Computed values

According to PBEsol, an I_Se center (site 4 of 4) in CsV5Se8 (space group C2/m, #12) (1 of 24 replaced) (remark: doubtful) has a lattice constant a of 18.29 Å, a lattice constant b of 3.470 Å, a lattice constant c of 9.186 Å, a mean distance from the doped site to its 3 nearest neighbours of 2.770 Å and a change in volume per atom of 1.969 %.